Calculated properties

* type-B CoSi2 on silicon doped at 3 × 10²⁰ cm⁻³ with phosphorus occupying 1/3 of the sites in plane 0: VASP (PBE) EF depth into the slab bands 0.00 eV, log₁₀ of the contact resistivity for p-type doping -9.02 Ω cm²